r2SCAN+rVV10 run on NaTlCl4 (No. 88) finished: electron effective mass for density of states calculations = 0.51 m_0, effective density of states in the conduction band at 300 K = 9.1e+18 cm^-3, energy distance from the lowest conduction band to the next = 0.97 eV, effective mass of holes = 5.3 m_0, effective hole mass for density of states calculations = 13 m_0, NV (300 K) = 1.2e+21 cm^-3
r2SCAN+rVV10 run on Tl3PS4 (Pnma) finished: electron effective mass for density of states calculations = 2.4 m_0, effective density of states in the conduction band at 300 K = 9.6e+19 cm^-3, energy distance from the lowest conduction band to the next = 0.00 eV, effective mass of holes = 1.1 m_0, effective hole mass for density of states calculations = 2.3 m_0, NV (300 K) = 8.6e+19 cm^-3